1. InSbS3 (Pnma): PBEsol, with the gap widened to HSE06's high-frequency dielectric constant with the band gap corrected to the HSE06 value 8.8, static relative permittivity εr with the bandgap opened to match HSE06 25.8